DFT results

(110)-oriented nickel disilicide surface (Fm-3m), thickness t = 7.7 Å by revPBE => density of states N(E) averaged over approximately EF ± 0.2 eV 0.261 states/eV per atom